monoclinic ZrO₂, silicon on the zirconium site next to niobium on the zirconium site, in its lowest form at each charge; DD-r²SCAN (remark: not checked against measurements); lowest principal elastic dipole moment at charge +1 and E_F = E_v (positive sign: defect expands the lattice): -22.5 eV; intermediate principal value of the elastic dipole tensor (positive = expansive) for charge state +1, Fermi level at the VBM: -4.4 eV; largest eigenvalue of the defect force-dipole tensor at charge +1, with the Fermi level at the valence band edge (positive when the defect expands the lattice): -1.0 eV
O vacancy capturing one H in amorphous In-Ti-O (In:Ti = 5:1), mean over 3 sites with 3 In around the site, Fermi level at the conduction band minimum, against ½O2 and ½H2; hybrid DFT (HSE06) (remark: a learned potential made the glass; not checked against measurements; single trapped electrons weren't searched, and may be lower in hybrids); E_form, charge state +1: 2.93 eV